Computed values

Ru2Co3PtAl2 (Pmmm) was studied in HSE (remark: doubtful: it relaxed to a cell whose proportions differ from the given one's by over 8%), where its theoretical band gap equals 0.0 eV.
Within GLLB-SC, Ti3Pt4Bi4 (I-42m) is found to have an electron effective mass of 0.34 m0.